Simulation summary

## Bi4SeS3I4 (Pm)
r2SCAN results
formation energy: -0.56 eV per atom

## MgCdZn2Te4 (P-4m2), neutral Mg vacancy, 32-atom cell, from the pure elements
r2SCAN results
remark: doubtful: it includes the strain energy of another functional's geometry
formation energy: 4.05 eV

## Ge2TiZr(010) slab (Amm2), 3.9 Å film
PBE results
work function: 3.95 eV

## Al2AsSb(11-20) slab (R3m), 6.3 Å film
PBE results
electron affinity: 5.02 eV